Task: estimate the DFT (PBEsol) result for Ni2MnTaO6 (space group R3).
Answer: atomic volume 10.0 Å³ per atom

Task: estimate the BEEF-vdW result for Ca2CdZnSe4 (space group Amm2).
Answer: median optical transition energy 4.963 eV and total energy with respect to the I-42m-ordered phase 8.941 meV per atom

Q: What does DFT (r2SCAN) give for CaReSb2 (space group P4/nmm)?
A: The average DOS within approximately ±0.2 eV of the Fermi level is 0.577 states/eV per atom.

Task: estimate the rVV10 result for C11H17NO3 (space group P1) (uniaxial strain ε = -0.75% along [001]) (remark: doubtful).
Answer: hole conductivity effective mass (directional harmonic mean) 4.401 m_0

Task: estimate the PET-OMAD-S (machine-learned potential) result for Mg3Y4Sn (space group R-3m) (remark: without LO-TO splitting).
Answer: highest optical phonon frequency at Γ 223 cm^-1

In experiments on Ni2Si (Pnma), the band gap is 0 eV (metallic, no gap).
Q: What does PBEsol+DMFT give for Ni2Si (space group Fm-3m)?
A: The calculated band gap Eg is 0.00 eV.

Q: What does MACE-MPA-0 (machine-learned potential) give for LaLi3Al2 (space group P6/mmm) (uniaxial strain ε = +1% along [11-20])?
A: The ΔE vs. the undeformed cell is -0.092 meV per atom and the uniaxial normal stress (compression negative) is -0.109 GPa.

Q: What does hybrid DFT (HSE06) give for LiC2Se2 (space group C2/m)?
A: The calculated band gap Eg is 1.25 eV.

Task: estimate the DFT (LDA) result for Mg3Zn3SeTe5 (space group P3m1).
Answer: atomic volume 29.4 Å³ per atom

Q: What does DFT (PBEsol) give for PbTiO3 (space group Amm2)?
A: The effective mass of electrons is 0.82 m_0.

Q: What does MACE-MPA-0 (machine-learned potential) give for Al3Co (space group Immm)?
A: The atomic volume is 15.1 Å³ per atom.

Q: What does HSE12s give for ScAu6Zn (space group C2/m) (C2/m-ordered)?
A: The calculated band gap Eg is 0.00 eV.

Task: estimate the DFT (PBEsol) result for CaLa2CoBi (space group Imma).
Answer: atomic volume 28.3 Å³ per atom

Q: What does HSE06+D3(BJ) give for C4H21NO6 (space group P21/m)?
A: The calculated lowest direct bandgap is 6.232 eV.

Q: What does BEEF-vdW give for GaBPAs (space group R3m) ((0001) in-plane biaxial strain of +2.4%, no out-of-plane cell relaxation)?
A: The ΔE vs. the undeformed cell is 13.23 meV per atom and the mean in-plane stress (negative in compression) is 4.843 GPa.

Q: What does r2SCAN+rVV10 give for Ge6H18F2N2Pd (space group C2/m)?
A: The formation enthalpy is -0.16 eV atom⁻¹.